Computed values

Compound & Functional & Minimum interfacial distance [Å] & Interface dipole potential [eV] \\
\hline
Al(110)/Ca$_{2}$Sn(001), lattice match 3 & r²SCAN+rVV10 & 2.77 & 1.55 \\
LaRh(010)/ErAuSn(110) & r²SCAN+rVV10 & 2.84 & -1.31 \\
Sr(0001)/MoSe$_{2}$(0001) & r²SCAN+rVV10 & 2.98 & -1.73 \\
FeAl$_{6}$(100)/YNiBi(110) & r²SCAN+rVV10 & 2.36 & 0.285 \\